Calculated properties

| compound | space group | case | method | remark | result |
|---|---|---|---|---|---|
| tetragonal palladium sulfide(101) | P4₂/mmc | 6.0 Å thick film | DFT-LDA | - | E_vac − E_F 5.99 eV |
| titanite-type CaGe₂O₅ | C2/c | Nb incorporated on the Ge sublattice (NbGe) (6-fold site), 1 of 8 replaced | hybrid DFT (HSE06) | - | a-axis length 6.621 Å; unit-cell edge length b 8.877 Å; lattice parameter c 7.014 Å; ⟨d_NN⟩ (dopant site, 6-fold coordination) 2.036 Å; change in cell volume per atom 3.013 % |
| orthorhombic Al₃CoCuRh | Amm2 | - | PET-OMat-S (machine-learned potential) | - | lowest zone-center optical phonon frequency (negative if imaginary) 78.48 1/cm |
| Li2ZnSiSeSTe2 | P1 | - | WC | doubtful | electron effective mass m* 0.29 mₑ |